compound & space group & system & functional & remark & result \\
\hline
F-transfer step from adsorbed SiHF3 to the Mo(110) surface, SiHF3* → SiHF2* + F* & - & - & rev-vdW-DF2 & this method missed its lab check; the path may rise further; it probably has a faster way to split; only an estimate, as no saddle converged & barrier height from the adsorbed reactant to the transition state 0.09 eV; ETS relative to the gas-phase reactant -0.13 eV \\
free pair of neutral sulfur and arsenic atoms & - & lowest state identified, spin-unrestricted SCF & scalar-relativistic r2SCAN & - & ⟨S^2⟩ at 1.1 Å separation 0.76; ⟨S^2⟩ at 1.2 Å separation 0.76; ⟨S^2⟩ at 1.3 Å separation 0.76; ⟨S^2⟩ at 1.4 Å separation 0.76; ⟨S^2⟩ at 1.5 Å separation 0.76; ⟨S^2⟩ at 1.6 Å separation 0.76 \\
elementary step CCH2CHCCCH2CHC* + O* → CCHCH2CCCHCHC* + OH* on Ir(111) & - & - & rev-vdW-DF2 & - & C-H separation at the saddle point for the dissociating bond 1.40 Å; forming H-O bond distance at the TS 1.28 Å; rigid-slab imaginary frequency at the first-order saddle point, given as a positive number 1508 1/cm; net charge on the adsorbate at the saddle point (Bader partitioning) -1.41 e; ZPE difference between transition state and initial state -0.14 eV \\
P42/nmc-phase HfO2 whose cation sites are 6.25% Sm and whose O sites are 1.56% vacant, the vacancies compensating the dopant & - & 0 GPa, Hf30Sm2O63 quasirandom supercell, single configuration & LDA & the same calculation in r2SCAN+rVV10 missed its lab check; the tetragonal cell is distorted, and is tetragonal only on average & relative energy (polar Pca2_1 phase = 0) 18.8 meV per formula unit \\
bare NiAl(110) surface & - & N atom (bonded to 2 C and Sn, and to Al of the surface; N-C 1.47 Å, N-Sn 2.24 Å, N-surface Al 2.08 Å) of intact adsorbed Sn(NMe2)4, adsorption density 1.08 nm⁻² & PBEsol ΔSCF on r2SCAN+rVV10 geometries & not checked against measurements; partly dissociated, with a bond stretched by over 18% & ΔBE(N 1s) relative to N bound to 2 C and Sn in TDMASn vapor after adding the pre-adsorption work function φ 0.07 eV \\
α-gallium(III) nitride & - & Ge_Ga–Li_Ga center, charge -1, Cs symmetry, local vibrational mode: the 2nd highest of 8, mostly of atoms other than the defect's Li & PBEsol at r2SCAN's lattice & may lie within the host's longitudinal optical band & harmonic vibrational wavenumber 733 1/cm \\
aluminum antimonide & No. 216 & intrinsic SF on (111), spacing between periodic images d = 50 Å & r²SCAN & not checked against measurements & calculated narrowing of the energy gap Eg 0.031 eV; VBM shift relative to the perfect crystal 0.026 eV; ΔEc relative to the perfect crystal (positive = higher in energy) -0.005 eV \\
diamond cubic silicon & - & B_Si–Zn_Si center, charge 0, spin 1/2, about Cs symmetry, nucleus: Si with 4 Si at 2.35 to 2.37 Å, 2.35 Å from the atom with the most spin, mean of 2 alike & HSE06 & the ground state is unsure; probably depends on the cell's size; the isotropic part lacks core polarization & ²⁹Si Fermi contact term -5.15 MHz; b(²⁹Si) (A∥ = a + 2b) -5.17 MHz \\